Task: estimate the DFT (r2SCAN) result for Zn₂Ga₂O₅ in R3m.
Answer: net moment 0.00 μB per atom

Task: estimate the DFT (r2SCAN) result for Ti3RuIr in I4mm.
Answer: net moment 0.00 μB per atom

Q: What does r²SCAN+U give for Bi₂Mn₃O₉ in I23?
A: The net moment is 0.64 μB per atom.

Q: What does r²SCAN+rVV10 give for Ag₂InAs in Pmm2?
A: The net moment is 0.00 μB per atom.

Task: estimate the DFT (r2SCAN) result for Ti4VCo2B12 in Immm.
Answer: net moment 0.00 μB per atom

Task: estimate the DFT (r2SCAN) result for MgAl3O in P4/mmm.
Answer: net moment 0.00 μB per atom

Task: estimate the r²SCAN+rVV10 result for CsBi₅Fe₆O₁₇ in C2.
Answer: net moment 0.00 μB per atom

Q: What does r²SCAN+rVV10 give for CuFeSe₂ in P1?
A: The net moment is 0.00 μB per atom.

Q: What does DFT (r2SCAN) give for Mg2Si in Fm-3m?
A: The net moment is 0.00 μB per atom.

Task: estimate the r²SCAN+U result for AcNiO₃ in Pm3̄m.
Answer: net moment 0.20 μB per atom

Task: estimate the DFT (r2SCAN) result for ZrNi3 in Pmmn.
Answer: net moment 0.00 μB per atom

Q: What does DFT (r2SCAN) give for W₄MnSi₃ in I4/mcm?
A: The net moment is 0.00 μB per atom.

Q: What does r²SCAN+U+rVV10 give for CuFe(CO₃)₂ in P1̄?
A: The net moment is 0.00 μB per atom.

Task: estimate the r²SCAN+rVV10 result for CoGa₂VTe₆ in P2/m (remark: the magnetic order is undecided).
Answer: net moment 0.00 μB per atom

Q: What does r²SCAN+rVV10 give for Sc₂Si₅Sb₃ in P2₁/m?
A: The net moment is 0.00 μB per atom.

Task: estimate the DFT (r2SCAN) result for Fe₉Sn in P4/mmm (remark: the magnetic order is undecided).
Answer: net moment 2.42 μB per atom

Task: estimate the r²SCAN+rVV10 result for CsInTe₂ in C2/c.
Answer: net moment 0.00 μB per atom

Task: estimate the DFT (r2SCAN) result for SrMg₂In₂N₄ in P4/m.
Answer: net moment 0.00 μB per atom

Task: estimate the DFT (r2SCAN) result for In₂TaO₅ in P1.
Answer: net moment 0.00 μB per atom

Q: What does DFT (r2SCAN) give for KCu₂Cl₄F in P1̄ (remark: the magnetic order is undecided)?
A: The net moment is 0.00 μB per atom.

Task: estimate the DFT (r2SCAN) result for Tl₅Y₃S₁₂ in C2 (remark: the magnetic order is undecided).
Answer: net moment 0.03 μB per atom

Task: estimate the r²SCAN+U+rVV10 result for O1-NiO₂ in P3̄m1.
Answer: net moment 0.00 μB per atom

Q: What does DFT (r2SCAN) give for FeHf₂ZrN₅ in Cm?
A: The net moment is 0.01 μB per atom.

Task: estimate the r²SCAN+rVV10 result for Sc₃AsSe₆ in C2/m.
Answer: net moment 0.00 μB per atom